Computed values

Formula & Case & Functional & Remark & Stretching force constant between C and O (the nearest O among the neighbors of C and of its starting site) [eV/Å²] & Stretching force constant between C and O (the 2nd nearest O among the neighbors of C and of its starting site) [eV/Å²] & Stretching force constant between C and O (the 3rd nearest O among the neighbors of C and of its starting site) [eV/Å²] & Stretching force constant between C and O (the 4th to 5th nearest O among the neighbors of C and of its starting site) [eV/Å²] & Stretching force constant between C and O (the 6th nearest O among the neighbors of C and of its starting site) [eV/Å²] \\
\hline
c-In₂O₃ & C(In), C2-symmetry indium site, net defect charge +1, carbon relaxes away from the substitutional position, effectively an interstitial adjacent to a vacancy & hybrid DFT (HSE06) & rough, as an atom is too loosely held to be harmonic & 39.1 & 30.4 & 27.9 & -0.7 & -0.4 \\